Calculated properties

Calculations on Cu(iPr-amd) adsorbed on Al-terminated θ-CuAl2(001) precovered with 15.9 Al per nm² (1.83 nm² cell, iPr-amd: N,N'-diisopropylacetamidinate) with rev-vdW-DF2 (remark: this method missed its lab check on clean surfaces) yield an Ead (negative = bound) of -4.62 eV and a change in adsorption energy relative to the clean surface (positive = weaker binding) of -0.30 eV.

With transition-state theory on rev-vdW-DF2//r²SCAN+rVV10, we obtain for (tert-butylimido)tris(dimethylamido)tantalum adsorbed on SiOCH model surface of methylated a-SiO2 (2.8 Si-CH3/nm², 1.4 OH/nm²) (1.45 nm² cell, gas at 10 Pa) (remark: not checked against measurements; one patch of a glass that a learned potential made; the slab may have a lower form) a log10 θ_mol,eq (fractional, non-reactive) at 250 °C of -10.7.

With r²SCAN+rVV10, we obtain for the band of the antisymmetric Mo-F stretch of F bonded to Mo (mixed with the bend of OH bonded to two Al; the lower in wavenumber of 2 such; one mode per cell) at the reacting site after the step O-H* + MoF6 → O-MoF5* + HF on surface-hydroxylated α-Al2O3(0001) with bridge-bonded OH at an areal density of 15.3 nm⁻² (1.4 nm² cell) (remark: the product may have lower forms) an average bond length for the stretching mode of 1.880 Å and a Cartesian force constant of the bonded pair projected onto the bond axis of 18.8 eV/Å².

Calculations on a lanthanum dopant on a zirconium site (LaZr) in monoclinic zirconia in P21/c (charge +2, spin 3/2, about C1 symmetry, nucleus: La with 7 O at 2.35 to 2.42 Å, part of the defect, 4.33 Å from the atom with the most spin) with HSE06 (remark: a lower, rearranged state exists) yield a spin density integrated over the atom's Voronoi cell of 0.037 electrons, an integrated s spin density inside the atomic PAW sphere of 0.005 electrons, a p-orbital spin population in the atom's PAW sphere of 0.025 electrons, a d-projected spin magnetization within the atom's PAW sphere of 0.004 electrons and a f-orbital spin population in the atom's PAW sphere of 0.005 electrons.